GAM predicts that a neutral Pt vacancy in W2Ir9Pt (P4/mmm) (48-atom cell, from the pure elements) (remark: doubtful: it includes the strain energy of another functional's geometry) has a formation energy of 2.16 eV.
WC predicts that the (010) surface of Ag2TlAsS4 (I222) (10.1 Å film) has an ionization energy of 5.19 eV.
HSE06 hybrid DFT predicts that the (110) face of Bi$_{2}$In$_{3}$Sr$_{2}$ (C2/m) (14.2 Å slab) has a density of states within about 0.2 eV of the Fermi level of 0.266 states/eV per atom.
SevenNet-l3i5 (machine-learned potential) predicts that NiCu$_{4}$Co$_{3}$ (Pm) has a shear modulus (Hill average) of 68.12 GPa, a Young's modulus (Hill average) of 183.3 GPa, a highest zone-centre vibration of the computed cell of 283.6 cm⁻¹, an energy of mixing from Co3Ni5 and Co3Cu5 in the P2/m structure of -0.963 meV/atom, a Poisson's ratio (Hill average) of 0.345 and a longitudinal speed of sound in a polycrystal of 5.661 km/s.
r2SCAN meta-GGA predicts that an yttrium-for-thorium substitution in FeThH$_{6}$ (R$\bar{3}$m) (sublattice concentration 1/4) has a net spin moment of the cell of 1 μB and a largest spin moment on one atom of 0.435 μB.
DFT-LDA gives a 2D sheet of Sn$_{2}$CdO$_{2}$Br$_{2}$ (C2/m) (3 monolayers) a cleavage energy of 0.21 J/m².
MGGAC predicts that a sheet of Hf2Pt2S3Se5 (Cm) (1 layer) has a calculated band gap of 1.20 eV.
HSE06 hybrid DFT gives the (110) face of AlGa$_{4}$Ni$_{5}$ (P4/mmm) (4.1 Å slab) (remark: doubtful: it includes the strain energy of another functional's geometry) a surface energy of 1.39 J/m².
HSEsol+SOC gives the (010) surface of VNiGe (P21/m) (4.0 Å film) a density of states within about 0.2 eV of the Fermi level of 0.423 states/eV per atom.
r²SCAN+SOC predicts that a lead-for-germanium substitution (site 1 of 3) in RhGe$_{4}$ (P3$_{1}$21) (sublattice concentration 1/24) (remark: doubtful: it includes the strain energy of another functional's geometry) has a substitution energy of 0.87 eV.
vdW-DF2 gives a 2D sheet of ReWTaS$_{6}$ (Cm) (2 monolayers) an electron affinity of 5.09 eV.
HSE12 gives the (001) face of BiPdCuSe$_{3}$ (P2$_{1}$2$_{1}$2$_{1}$) (13.3 Å slab) an electron affinity of 4.13 eV.
r2SCAN meta-GGA predicts that the (11$\bar{2}$0) face of CuAg$_{6}$ (R$\bar{3}$m) (7.1 Å slab) has a density of states within about 0.2 eV of the Fermi level of 0.284 states/eV per atom.
GGA-PBEsol gives Sc$_{6}$As$_{2}$S (C2/m) a density of states within about 0.4 eV of the Fermi level of 0.936 states/eV per atom, a shear modulus (Hill average) of 52.35 GPa, a Young's modulus (Hill average) of 130.5 GPa, a Poisson's ratio (Hill average) of 0.246, a longitudinal speed of sound in a polycrystal of 6.056 km/s and a transverse speed of sound in a polycrystal of 3.514 km/s.
HSE06 hybrid DFT gives a neutral vacancy on the gold sublattice in AuRh$_{2}$La$_{2}$ (Cmmm) (25-atom supercell, elemental reference states) (remark: doubtful: it includes the strain energy of another functional's geometry) a formation energy of 1.78 eV.
r2SCAN meta-GGA predicts that a neutral vacancy on the silver sublattice (site 2 of 3) in Ag$_{3}$Te (C2/m) (32-atom supercell) has a density of states within about 0.4 eV of the Fermi level of 0.182 states/eV per atom.